Calculated properties

[DFT (r2SCAN)] SrMgZr3CN4 (R3m): compression modulus = 183 GPa
[DFT (r2SCAN)] Ni12Al11Si (P4/mmm): compression modulus = 180 GPa
[r²SCAN+U] FeAlRh2O6 (P-6m2): compression modulus = 230 GPa
[r²SCAN+U] Na11Cu7O12 (Cm): compression modulus = 69 GPa
[r²SCAN+rVV10] C14 Laves phase NbFe2 (P63/mmc): compression modulus = 179 GPa
[DFT (r2SCAN)] ZrNb3Fe6Ga2 (P3m1): compression modulus = 158 GPa
[r²SCAN+rVV10] Bi2NiTcO6 (R3): compression modulus = 132 GPa
[DFT (r2SCAN)] Zn3GaN3 (R3m): compression modulus = 161 GPa